Calculated properties

| Formula | System | Functional | Remark | Total Bader charge of the atoms that came from the gas (at the transition state) [e] | Total Bader charge of the atoms that came from the gas (with the products adsorbed) [e] |
|---|---|---|---|---|---|
| bare monoclinic ZrO2(-111) | reaction TiCl4 → TiCl3* + Cl* (dissociative adsorption), in-plane supercell area of 1.33 nm² | r²SCAN+rVV10 | charges from the smooth valence density | -0.31 | -0.34 |
| bare amorphous InGaZnO4 | reaction AlMe2(OiPr) → AlMe(OiPr)* + Me* (dissociative adsorption), 1.16 nm² cell | r²SCAN+rVV10 | one patch of a glass that a learned potential made; charges from the smooth valence density | 0.37 | 0.42 |